Simulation summary

formula  space group  system  method  remark  result  observed
Ga₃Se₂S  Cm  -  PBE+D3(BJ)  -  enthalpy of formation -0.62 eV atom⁻¹  -
NaCl-type cesium bromide  -  -  LDA  -  Voigt–Reuss–Hill shear modulus 6.85 GPa; VRH-averaged elastic modulus E 18.20 GPa; elastic constant C11 44.38 GPa; elastic constant C12 4.36 GPa; elastic constant C44 2.67 GPa; polycrystalline Poisson's ratio ν (Hill average) 0.329  CsBr (CsCl structure, Pm-3m): shear modulus 8.84 GPa (293 K, Hill average of single-crystal constants, ultrasonic pulse); CsBr (Pm-3m): Young's modulus 23.4 GPa (polycrystal, 220 K, Hill average computed from single-crystal elastic constants); CsBr (phase not stated): Poisson's ratio 0.256 (polycrystal, 80 K, Hill average computed from single-crystal elastic constants)
IrRu₂NiGe₂(001)  P4̄m2  18.7 Å film  PBEsol  -  work function Φ 4.67 eV  -
SnPbZrTiO₆  Pmm2  -  SevenNet-l3i5 (machine-learned potential)  doubtful: the cell and its end members may not have kept one structure  enthalpy of mixing ΔH_mix from the P4mm end members Pb₂ZrTiO₆ and Sn₂ZrTiO₆ -5.152 meV per atom  -